First-principles data

Formula, Symmetry, Theory, Remark, Energy relative to the C2 structure [meV/atom]
TeSe2, R-3m, CAM-B3LYP, doubtful: it includes the strain energy of another functional's geometry, 187.4